{"compound": "baddeleyite (ZrO2)", "system": "complex of Mg on the Zr site and Ta on the Zr site, charge 0, spin 1/2, about C1 symmetry, nucleus: Zr with 7 O at 2.06 to 2.26 Å, 2.26 Å from the atom with the most spin", "method": "HSE06", "remark": "this charge is never the stable one", "⁹¹Zr quadrupole coupling constant C_Q [MHz]": -30.3, "asymmetry parameter of the electric-field-gradient (EFG) tensor": 0.42, "net spin within the atom's Voronoi cell [electrons]": -0.013, "s-orbital spin population in the atom's PAW sphere [electrons]": -0.003, "p-projected spin magnetization within the atom's PAW sphere [electrons]": -0.001, "d-projected spin magnetization within the atom's PAW sphere [electrons]": -0.010}
{"compound": "ordered Hf0.5Zr0.5O2", "space_group": "No. 7", "system": "complex of La on the Hf site and H in an interstitial position, polar orthorhombic phase, Hf and Zr in alternate (001) planes, charge +1, spin 1/2, about C1 symmetry, nucleus: Zr with 7 O at 2.01 to 2.35 Å, 2.11 Å from the atom with the most spin", "method": "DD-PBE0 on HSE06 geometries", "remark": "a lower, rearranged state exists", "⁹¹Zr quadrupole coupling constant C_Q [MHz]": -16.2, "net spin within the atom's Voronoi cell [electrons]": -0.011}